DFT results

compound	symmetry	theory	net spin moment [μB per atom]
V$_2$Er	P6/mmm	HISS	1.00